Simulation summary

ScSbO<sub>4</sub> (Cmmm) was studied in PBEsol, where its direction-averaged n(0) equals 2.134.
Within PBEsol, MgSc<sub>2</sub>HfO<sub>6</sub> (R-3) is found to have a direction-averaged n(0) of 2.039 and an extraordinary minus ordinary refractive index of -0.349.
Within PBEsol, Mg<sub>2</sub>CdZnSe<sub>4</sub> (P-4m2) is found to have a direction-averaged n(0) of 2.445.
Ca<sub>4</sub>ScGa<sub>5</sub>O<sub>13</sub> (I-4) was studied in PBEsol, where its direction-averaged n(0) equals 1.800 and its extraordinary minus ordinary refractive index equals 0.013.
MgIn<sub>2</sub>GeO<sub>6</sub> (R-3) was studied in PBEsol, where its direction-averaged n(0) equals 2.117.
Lu5YO9 (P31m) was studied in PBEsol, where its direction-averaged n(0) equals 2.147 and its extraordinary minus ordinary refractive index equals -0.037.
CsLaSe<sub>2</sub> (P-3m1) was studied in PBEsol, where its direction-averaged n(0) equals 2.333 and its extraordinary minus ordinary refractive index equals -0.194.
Within PBEsol, wurtzite GaN (P63mc) (+3% biaxial strain in the (11-20) plane) is found to have a direction-averaged n(0) of 2.498. Measurements on unstrained GaN (P63mc) find a refractive index of 2.33.
ScGe2NbO6 (Amm2) was studied in PBEsol, where its direction-averaged n(0) equals 2.331.
Cs2HgPo2 (C2/m) (+1% uniaxial strain along [001]) was studied in PBEsol (remark: doubtful), where its direction-averaged n(0) equals 2.457.
Within PBEsol, KLiZnSe<sub>2</sub> (I-4m2) is found to have a direction-averaged n(0) of 2.305.
Within PBEsol, Ca3SnSe4 (Cmmm) is found to have a direction-averaged n(0) of 2.767.
ZnHfN<sub>2</sub> (I-42d) was studied in PBEsol, where its direction-averaged n(0) equals 2.617 and its extraordinary minus ordinary refractive index equals 0.060.
MgLu<sub>2</sub>HfO<sub>6</sub> (R-3) was studied in PBEsol, where its direction-averaged n(0) equals 2.039 and its extraordinary minus ordinary refractive index equals -0.245.
Within PBEsol, CsLiS (P4/nmm) is found to have a direction-averaged n(0) of 2.091 and an extraordinary minus ordinary refractive index of -0.061.
Within PBEsol, NaAsSe2 (R-3m) is found to have a direction-averaged n(0) of 3.784.
Within PBEsol, Na4OI2 (I4/mmm) is found to have a direction-averaged n(0) of 1.886 and an extraordinary minus ordinary refractive index of 0.001.
Ag3NbSe2Te2 (Cmm2) was studied in PBEsol, where its direction-averaged n(0) equals 2.663.
Sr<sub>3</sub>PBr<sub>3</sub> (Pm-3m) (in the Ca<sub>3</sub>PBr<sub>3</sub> lattice) was studied in r2SCAN (remark: doubtful: two programs disagree under PBEsol), where its direction-averaged n(0) equals 2.176.
Within PBEsol, BeZnS<sub>2</sub> (P-4m2) is found to have a direction-averaged n(0) of 2.398 and an extraordinary minus ordinary refractive index of 0.026.
Within PBEsol, Ba<sub>4</sub>SbI<sub>5</sub> (C2/m) is found to have a direction-averaged n(0) of 2.133.
Within PBEsol, Ba<sub>3</sub>Al<sub>2</sub>WO<sub>9</sub> (P-3m1) is found to have a direction-averaged n(0) of 2.193 and an extraordinary minus ordinary refractive index of 0.000.
Within PBEsol, MgInAlO<sub>4</sub> (R3m) is found to have a direction-averaged n(0) of 1.908 and an extraordinary minus ordinary refractive index of -0.090.
HfSn2GeO8 (Cmmm) was studied in PBEsol, where its direction-averaged n(0) equals 2.145.